Ge(111) with one H on each top Ge atom, etch step (*Ge)3GeBr + HF(g) → (*Ge)2GeBrF + *GeH (HF breaking the Ge-Ge back bond), surface unit cell of 1.25 nm² by transition-state theory on RPBE//r²SCAN+rVV10 (remark: r2SCAN+rVV10 missed its lab check on barriers) -> log10 of the rate of crossing the barrier in s⁻¹ (from the gas at 1 Torr, per free site, 25 °C) -34.5, log10 of the rate of crossing the barrier in s⁻¹ (from the gas at 1 Torr, per free site, 250 °C) -18.4, log10 of the rate of crossing the barrier in s⁻¹ (from the gas at 1 Torr, per free site, 600 °C) -9.7
amorphous SiO$_2$ surface with 4.1 fluorine atoms per square nanometer, etch step (*O)SiF3 + H2O(g) → *OH + SiF3(OH)(g) (H2O breaking the last Si-O back bond; once the site has reacted with 2 HF), reaction site: Si, initial bonds to F: 1.56, 1.57 and 1.57 Å, to O: 1.60 Å, bond broken: 1.60 Å, cell area: 1.45 nm² by transition-state theory on HSE06-D3(BJ)//r²SCAN+rVV10 with a CCSD(T) cluster correction (remark: r2SCAN+rVV10 missed its lab check on barriers; one patch of a glass that a learned potential made; one site of one small amorphous model; the surface is metastable, as it has a lower form) -> log10 of the rate of crossing the barrier in s⁻¹ (from the gas at 1 Torr, per free site, 25 °C) -12.5, log10 of the rate of crossing the barrier in s⁻¹ (from the gas at 1 Torr, per free site, 250 °C) -6.4, log10 of the rate of crossing the barrier in s⁻¹ (from the gas at 1 Torr, per free site, 600 °C) -3.1, log10 of the rate constant of crossing the barrier in s⁻¹ (from the adsorbed state, 25 °C) -10.5, log10 of the rate constant of crossing the barrier in s⁻¹ (from the adsorbed state, 250 °C) -1.1, log10 of the rate constant of crossing the barrier in s⁻¹ (from the adsorbed state, 600 °C) 3.9